Simulation summary

Compound	Space group	Case	Method	Remark	Conduction-band effective mass [m₀]	experiment
lithium metatantalate	R-3c, #167	-	r2SCAN+SOC	-	0.64	-
H6IrLi2Na	P-3m1, #164	-	DFT-PBEsol	-	0.56	-
HfO5SeZr	Pm, #6	uniaxially strained by -0.5% along [010]	rev-vdW-DF2	-	0.54	-
HgPb3Se2Te2	R3m	-	DFT (LDA)	-	0.15	-
As2BaCa4P2Sr	I4mm, #107	-	DFT-r2SCAN	-	0.33	-
AlCaIrTi	F-43m, #216	-	DFT-HSE06	-	1.02	-
Br4C4S3	P-1, #2	(010) in-plane biaxial strain of +1.5%, no out-of-plane cell relaxation	r2SCAN+D3(BJ)-ATM	-	1.53	-
BaH6Te	C2, #5	-	DFT-PBEsol	-	0.26	-
indium sulphide	Cc, #9	-	PBEsol+D3	-	0.22	-
Fr2NaLiSe2	P-4m2	-	MVS	doubtful	0.65	-
germanium(IV) sulfide	P42/nmc, #137	pressure: 1 GPa	HSE06+D3	-	0.25	-
GeH3Cl	Cmc21	on the lattice of SiH3Cl	DFT (LDA)	-	0.55	-
Al4AsGaP4	I-4, #82	-	DFT-PBEsol	doubtful	0.32	-
Ta4Ir5P5	I-4	at 2 GPa	DFT-PBEsol	doubtful	0.37	-
stannic oxide	I4/m, #87	under +1.12% shear between [100] and [001]	DFT-r2SCAN	-	0.31	unstrained SnO2 (P42/mnm): electron mass 0.3 m_e (density-of-states)
AlAsCsH	P3m1, #156	(0001)-plane biaxial strain: +2.4%	DFT-r2SCAN	-	0.19	-
C12H10As2Te2	P1, #1	-	rVV10	doubtful: it relaxed to a cell whose proportions differ from the given one's by over 8%	2.11	-
Cd2Hg2MgSe5	C2, #5	-	DFT-r2SCAN	-	0.07	-
Cd3MgTe6Zn2	Cm, #8	-	DFT-r2SCAN	-	0.12	-
AgCa2Cl6Li	R3, #146	pressure: 1.5 GPa	DFT-r2SCAN	-	0.53	-
CdSe2Te4Zn5	P3m1, #156	using the MgZn5Se2Te4 cell parameters	DFT-HSE06	-	0.13	-
NOSb	Cc, #9	-	mTASK	-	0.63	-
CdPb3S2Se2	R3m, #160	(11-20)-plane biaxial strain: -1.5%	r2SCAN+rVV10	doubtful	0.18	-
S4Sc4SeTe	C2/m, #12	-	r2SCAN+D3(BJ)	doubtful	0.68	-